First-principles data

second intermediate in the aqueous cleavage of the Hf-N bond of Hf(OH)3-NH2 (a cluster model of the oxidised surface of a nitride of Hf) by HF2⁻, 3 further explicit waters, etchant at 1 mol/L, a path on which the metal first binds the new group; at this point: with the bond whole and a new group other than water on the metal by ωB97M-V/SMD//B3LYP-D4 -> Wiberg bond index of the Hf–N bond to the leaving group 0.32, IAO-derived charge of the hafnium center 1.75 e, intrinsic atomic orbital (IAO) charge of the departing nitrogen -0.80 e